| Formula | Space group | Theory | Result |
|---|---|---|---|
| PuIn₂Cs₃Br₉ | C2/m | r2SCAN+U | nearest neighbours (In–Br) 2.85 Å; nearest neighbours (Pu–Br) 2.87 Å; nearest neighbours (Cs–Br) 3.63 Å |
| La4Rh3Ge | Pmm2 | r2SCAN | nearest neighbours (Rh–Ge) 2.64 Å; nearest neighbours (La–Rh) 2.66 Å |